According to r²SCAN, an O atom (bonded to 2 Ga and 1 Zn; 3.68 Å from the defect) at an O vacancy (charge 0; the missing O was bonded to 1 In and 2 Zn; nearest metals Zn at 1.4 Å, In at 1.7 Å, Zn at 1.8 Å, In at 3.2 Å and Zn at 3.5 Å) in amorphous InGaZnO4 quenched at 270 K/ps (remark: not checked against measurements; a learned potential made the glass; the structure isn't a minimum in HSE06; with the core hole its sign may differ) has an initial-state contribution to the O 1s binding energy shift from the average over O atoms in the defect-free film of 0.38 eV and an O 1s binding energy shift without final-state effects, relative to the same atom in the absence of the defect of -0.04 eV. According to r²SCAN, an O atom (bonded to 4 In; 3.95 Å from the defect) at interstitial H (charge -1; as a hydroxyl; nearest metals Zn at 2.6 Å, In at 2.6 Å, Zn at 3.0 Å, In at 3.0 Å and In at 3.2 Å) in non-crystalline In–Ga–Zn oxide with [In]:[Ga]:[Zn] = 5:1:3 (remark: not checked against measurements; a learned potential made the glass; it may ionize in a larger cell; metals trap two of the electrons, and in HSE06 such forms are almost never as stable as charge +1; includes a lasting rearrangement of the glass; without the cell's charged background, about 0.2 eV higher per unit of positive charge; with the core hole its sign may differ) has an initial-state contribution to the O 1s binding energy shift from the average over O atoms in the defect-free film of 0.22 eV and an O 1s binding energy shift without final-state effects, relative to the same atom in the absence of the defect of 0.16 eV.